HSE06 ΔSCF on r2SCAN geometries gives Zn_Cd in CdTe (charge 0, atom: Te with 1 Zn at 2.68 Å and 3 Cd at 2.85 Å, 2.7 Å from the defect) (remark: such values missed their lab check, which had only other elements) a ΔBE(Te 3d) vs. defect-free bulk of 0.05 eV.